Calculated properties

Within PBEsol+DMFT, CoPt2Pd2 (space group I4mm) is found to have a theoretical bandgap of 0.0 eV.